{"compound": "the aqueous cleavage of the Si-O bond of SiF3-OSiH3 (a cluster model of SiO2) by acid hydrolysis with H3O⁺", "system": "1 further explicit water, etchant at 1 mol/L, associative path", "method": "PBE0-D3(BJ)/SMD//B3LYP-D4", "remark": "this method missed its lab check; in ωB97M-V/SMD it lies below a neighboring minimum, so is no barrier from that side; with so few waters the separated reactants lie too high, so the etchant seems too reactive", "TS3 free energy vs. free reactants (Si-O bond rupture, 25 °C) [kJ mol⁻¹]": 83.5}
{"compound": "Y–O bond cleavage in YF2(H2O)-OY(OH)2(H2O) (a cluster model of Y2O3) by F⁻ in aqueous solution", "system": "explicit solvation by 3 further H2O, 1 mol dm⁻³ etchant, mechanism in which the metal first coordinates the new ligand", "method": "PBE0-D3(BJ)/SMD//B3LYP-D4", "remark": "this method missed its lab check; in ωB97M-V/SMD it lies below a neighboring minimum, so is no barrier from that side; includes the metal's uptake of water; the metal may hold too few waters; forms with a further bridge, which can be much lower, were left out", "TS3 free energy vs. free reactants (Y-O bond rupture, 25 °C) [kJ mol⁻¹]": -29.7}
{"compound": "OH⁻-mediated Si-Si bond rupture of SiF3-SiH2PH2 in aqueous solution, a cluster model of n-type (P-doped) Si", "system": "explicit solvation by 3 further H2O, 1 mol dm⁻³ etchant, by an associative mechanism", "method": "LC-ωPBE-D3(BJ)/SMD//B3LYP-D4", "remark": "this method missed its lab check; in ωB97M-V/SMD it lies below a neighboring minimum, so is no barrier from that side", "TS3 Gibbs energy vs. free reactants (2 H transfers, 25 °C) [kJ mol⁻¹]": 4.9}
{"compound": "the aqueous cleavage of the In-As bond of In(OH)2(H2O)-AsH2 (a cluster model of InAs) by HF", "system": "3 further explicit waters, etchant at 1 mol/L, a path on which the metal first binds the new group", "method": "ωB97M-V/C-PCM//B3LYP-D4", "remark": "this method missed its lab check; in ωB97M-V/SMD it lies below a neighboring minimum, so is no barrier from that side; includes the metal's uptake of water; the metal may hold too few waters", "TS3 free energy vs. free reactants (In-As bond rupture, 25 °C) [kJ mol⁻¹]": 3.7}
{"compound": "HF2⁻-induced splitting of SiF3-OSi(OH)3 (SiO2 model cluster) at its Si–O bond under aqueous conditions", "system": "explicit solvation by 6 further H2O, 1 mol dm⁻³ etchant, by an associative mechanism", "method": "PBE0-D3(BJ)/SMD//B3LYP-D4", "remark": "this method missed its lab check; in ωB97M-V/SMD it lies below a neighboring minimum, so is no barrier from that side", "ΔG(separated reactants → H-transfer TS3) at 25 °C [kJ mol⁻¹]": -35.5}
{"compound": "the aqueous cleavage of the Si-O bond of Si(OH)3-OH by H2PO4⁻", "system": "3 further explicit waters, etchant at 1 mol/L, associative path", "method": "ωB97M-V/C-PCM//B3LYP-D4", "remark": "this method missed its lab check", "TS3 free energy vs. free reactants (Si-O bond rupture, 25 °C) [kJ mol⁻¹]": 48.2}
{"compound": "HF2⁻-induced splitting of ScCl2(H2O)-NHSc(OH)2(H2O) (ScN model cluster) at its Sc–N bond under aqueous conditions", "system": "explicit solvation by 3 further H2O, 1 mol dm⁻³ etchant, mechanism in which the metal first coordinates the new ligand", "method": "PBE0-D3(BJ)/SMD//B3LYP-D4", "remark": "this method missed its lab check; no saddle was found, so a constrained structure stands in for it; includes the metal's uptake of water; the metal may hold too few waters; forms with a further bridge, which can be much lower, were left out", "ΔG‡ for Sc-N cleavage with H transfer via TS3 measured from the separated reactants at 25 °C [kJ mol⁻¹]": -85.9}
{"compound": "the aqueous cleavage of the Ge-Si bond of GeH3-SiH3 (a cluster model of SiGe) by F⁻ with NH4⁺", "system": "3 further explicit waters, etchant at 1 mol/L, its parts already together, direct path with no adduct", "method": "ωB97M-V/SMD//B3LYP-D4", "remark": "this method missed its lab check; in ωB97M-V/SMD it lies below a neighboring minimum, so is no barrier from that side", "ΔG(separated reactants → H-transfer TS3) at 25 °C [kJ mol⁻¹]": 155.7}
{"compound": "HF-mediated Ge–O bond scission in the GeO2 model cluster Ge(OGeH3)2(OH)-OGeH3 in water", "system": "explicit solvation by 3 further H2O, 1 mol dm⁻³ etchant, by an associative mechanism", "method": "PBE0-D3(BJ)/SMD//B3LYP-D4", "remark": "this method missed its lab check", "TS3 free energy vs. free reactants (Ge-O bond rupture, 25 °C) [kJ mol⁻¹]": 32.0, "G_rel of the product complex (25 °C, reference: infinitely separated reactants) [kJ mol⁻¹]": 21.2}
{"compound": "the aqueous cleavage of the Ge-O bond of Ge(OH)-OGeOH (a cluster model of GeO) by HF with H3O⁺", "system": "3 further explicit waters, etchant at 1 mol/L, its parts already together, associative path", "method": "r2SCAN-D4/SMD//B3LYP-D4", "remark": "this method missed its lab check; in ωB97M-V/SMD it lies below a neighboring minimum, so is no barrier from that side", "ΔG(separated reactants → H-transfer TS3) at 25 °C [kJ mol⁻¹]": -44.6}
{"compound": "aqueous Ge–O bond-breaking reaction between H2O and Ge(OH)F2-OSiH3 (a molecular model of the oxide of SiGe)", "system": "associative pathway in pure water, 3 extra explicit H2O", "method": "ωB97M-V/SMD//B3LYP-D4", "remark": "this method missed its lab check; in ωB97M-V/SMD it lies below a neighboring minimum, so is no barrier from that side", "TS3 Gibbs energy vs. free reactants (2 H transfers, 25 °C) [kJ mol⁻¹]": 10.4, "fourth transition-state free energy with respect to infinitely separated reactants (hydrogen transfer, 25 °C) [kJ mol⁻¹]": 10.2}
{"compound": "aqueous etching of the B–O linkage of the cluster B(OH)F-OSi(OH)3, modelling borosilicate glass, by HF2⁻ and NH4⁺", "system": "3 extra explicit H2O, [preassociated etchant] = 1 M, associative mechanism", "method": "ωB97M-V/C-PCM//B3LYP-D4", "remark": "this method missed its lab check; no saddle was found, so a constrained structure stands in for it", "TS3 free energy vs. free reactants (B-O bond rupture, 25 °C) [kJ mol⁻¹]": 28.1}
{"compound": "the aqueous cleavage of the Zr-O bond of Zr(OH)3-OZr(OH)3 (a cluster model of ZrO2) by H2SO4", "system": "3 further explicit waters, etchant at 1 mol/L, its parts already together, a path on which the metal first binds the new group", "method": "ωB97M-V/SMD//B3LYP-D4", "remark": "this method missed its lab check; in ωB97M-V/SMD it lies below a neighboring minimum, so is no barrier from that side; includes the metal's uptake of water; the metal may hold too few waters; forms with a further bridge, which can be much lower, were left out", "ΔG(separated reactants → H-transfer TS3) at 25 °C [kJ mol⁻¹]": -128.7}
{"compound": "Si–O bond cleavage in SiF3-OSiH3 (a cluster model of SiO2) by F⁻ in aqueous solution", "system": "explicit solvation by 6 further H2O, 1 mol dm⁻³ etchant, by an associative mechanism", "method": "LC-ωPBE-D3(BJ)/SMD//B3LYP-D4", "remark": "this method missed its lab check; in ωB97M-V/SMD it lies below a neighboring minimum, so is no barrier from that side", "ΔG(separated reactants → H-transfer TS3) at 25 °C [kJ mol⁻¹]": -22.3, "fourth transition-state free energy with respect to infinitely separated reactants (hydrogen transfer, 25 °C) [kJ mol⁻¹]": -21.3}
{"compound": "hydrolytic cleavage of the germanium–oxygen bond of the GeO2 model compound Ge(OGeH3)2(OH)-OGeH3 by H3O⁺ in aqueous acid", "system": "explicit solvation by 3 further H2O, 1 mol dm⁻³ etchant, by an associative mechanism", "method": "ωB97M-V/SMD//B3LYP-D4", "remark": "this method missed its lab check; probably too high, as the hydronium must stay beside the bond", "TS3 free energy vs. free reactants (Ge-O bond rupture, 25 °C) [kJ mol⁻¹]": 45.0, "G_rel of the product complex (25 °C, reference: infinitely separated reactants) [kJ mol⁻¹]": 26.0}
{"compound": "the aqueous cleavage of the Si-N bond of Si(NH2)F2-N(SiH3)2 (a cluster model of silicon nitride) by HF with H3PO4", "system": "3 further explicit waters, etchant at 1 mol/L, its parts already together, associative path", "method": "ωB97M-V/C-PCM//B3LYP-D4", "remark": "this method missed its lab check; in ωB97M-V/SMD it lies below a neighboring minimum, so is no barrier from that side", "TS3 Gibbs energy vs. free reactants (2 H transfers, 25 °C) [kJ mol⁻¹]": -40.7}